{"formula": "triclinic Pt5Pd2P2", "sg": "P-1", "xc": "r2SCAN", "colour CIELAB (L*)": 80, "colour CIELAB (a*)": 0.00, "colour CIELAB (b*)": 4, "colour CIELAB (C*)": 4}